Calculated properties

PET-MAD-S 1.6 (machine-learned potential) gives CsLaMoO$_{5}$ (No. 129) an atomic volume of 18.9 Å3/atom.
mBJ predicts that LiPS$_{4}$Zn (No. 82) has a calculated direct gap E$_{g}$,dir of 3.936 eV.
DFT (PBEsol) gives Ba$_{2}$HfO$_{6}$Pb (No. 123) a volumetric mass density of 8.377 g/cc, a ⟨d$_{NN}$⟩ of 2.260 Å, a lattice parameter along the a axis of 4.220 Å, a c of 8.420 Å and an average of the 6 shortest interatomic distances from the Pb site of 2.130 Å.
DFT-LDA gives ordered Mg$_{0.25}$Zn$_{0.75}$O (No. 156) ([1$\bar{1}$00] axis strained uniaxially by -1.6%) an atomic volume of 11.4 Å3/atom.